Computed values

Within r²SCAN, Y3MnO (space group P4/mbm) is found to have a density of states within about 0.2 eV of the Fermi level of 0.679 states/eV per atom, a spin polarisation near the Fermi level of -14.32 % and a largest spin moment on one atom of 4.456 μB. Cs3InF4 (space group R3m) was studied in PBEsol, where its formation energy equals -2.42 eV per atom. Within r2SCAN+D3(BJ), Ga5H9 (space group I4mm) (at 1 GPa) is found to have a volume of 14.3 Å³ per atom. Within HSE06, Pb2HgTe2Cl2 (space group C2/m) (remark: doubtful: it relaxed to a cell whose proportions differ from the given one's by over 8%) is found to have a computed smallest direct gap of 2.119 eV. Within RPA@r2SCAN, ZrNi3Ge4 (space group Pm) is found to have a formation energy of -0.21 eV per atom. Within HSEsol, Mg5Cd (space group Amm2) is found to have a volume of 21.8 Å³ per atom. Within BEEF-vdW, RuRh (space group Pmma) is found to have a formation energy of 0.03 eV per atom. Pt3Se (space group Cmcm) was studied in PET-OMAD-S (machine-learned potential), where its volume equals 16.2 Å³ per atom.